DFT results

1. CaAuF5 [P-1]: PBEsol static relative permittivity 6.1
2. tetragonal TiSnS4 [No. 82]: PBEsol (remark: doubtful) static relative permittivity 12.3